{"formula": "LiHf2Al9", "sg": "P4/mmm", "xc": "r2SCAN meta-GGA", "R(450 nm) [%]": 62, "R(550 nm) [%]": 62, "R(633 nm) [%]": 60, "R(650 nm) [%]": 60}
{"formula": "L12 NdPt3", "xc": "r2SCAN meta-GGA", "R(450 nm) [%]": 62, "R(550 nm) [%]": 60, "R(633 nm) [%]": 51, "R(650 nm) [%]": 49}
{"formula": "In4 Mg1 Pd2 Y1", "sg": "Amm2, no. 38", "xc": "r2SCAN meta-GGA", "R(450 nm) [%]": 57, "R(550 nm) [%]": 57, "R(633 nm) [%]": 57, "R(650 nm) [%]": 57}
{"formula": "Au1 Ga1 Sc1", "sg": "P-6m2, no. 187", "xc": "r2SCAN meta-GGA", "R(450 nm) [%]": 40, "R(550 nm) [%]": 52, "R(633 nm) [%]": 55, "R(650 nm) [%]": 55}